Calculated properties

amorphous SiO₂ surface with an OH density of 4.1 nm⁻², reaction O-H* + MoO2Cl2 → O-MoO2Cl* + HCl at a full inhibitor layer of butanoic acid (bound by nPrCOOH + OH* → C4H7O2* + H2O; 3.4 per nm²), less one molecule per cell,, cell footprint 1.45 nm², gas pressure set to 10 Pa by transition-state theory on rev-vdW-DF2//r2SCAN+rVV10 (remark: not checked against measurements; one patch of a glass that a learned potential made; the slab has a lower form; with estimated vibrations) => log10 of the net rate per site in s⁻¹, ignoring competing reactions (250 °C) 0.6, log10 of the net rate per site in s⁻¹, ignoring competing reactions (400 °C) 0.3, log10 of the net rate per site in s⁻¹, ignoring competing reactions (550 °C) 0.1